Calculated properties

HSE06 on r2SCAN geometries predicts that amorphous HfO2 with one added W atom (charge state +4, EF at midgap, averaged over the lowest-energy site of each cell) (remark: not checked against measurements; a learned potential made the glass; an electronic state is unsure) has a solution energy (atomic W reference) of -6.83 eV.

PBEsol on r2SCAN geometries predicts that the point defect Rh_Ti in orthorhombic TiSi2 (titanium disilicide) (Cmcm) (chemical-potential range limited by precipitation of the pure elements or by vacancies forming spontaneously, without other compounds as competing phases) (remark: not checked against measurements) has a dissolution energy of Rh from bulk Rh (Ti-rich) of 1.93 eV and a dissolution energy of Rh from bulk Rh (Si-rich) of -0.09 eV.